Calculated properties

loss of CH3 from adsorbed Al(CH3)3, giving Al(CH3)2* and CH3*, on Al-terminated Al3Ti(110) already carrying 3.6 N(CH3)2 per nm², A = 1.4 nm² | r2SCAN+rVV10//rev-vdW-DF2 (remark: the same calculation in rev-vdW-DF2 missed its lab check on clean surfaces' barriers; the layer rearranges into a higher form than its reference, and a lower one may exist; an adsorbed state may be short-lived; the barrier may be far too high, as the top wasn't joined to the reactant; no saddle, as the path falls straight to the products; further bonds break past the saddle) | peak energy of the proposed pathway relative to the adsorbed products at infinite separation: 1.21 eV
O3* → O2* + O* on Ir(211) precovered with 9.1 O/nm², A = 1.09 nm² | r2SCAN+rVV10//rev-vdW-DF2 (remark: the same calculation in rev-vdW-DF2 missed its lab check on clean surfaces' barriers; the layer rearranges into a higher form than its reference, and a lower one may exist; the layer has a lower arrangement that the search missed; the search may have missed a lower arrangement of the layer; no saddle, as the path falls straight to the products) | peak energy of the proposed pathway relative to the adsorbed products at infinite separation: 2.88 eV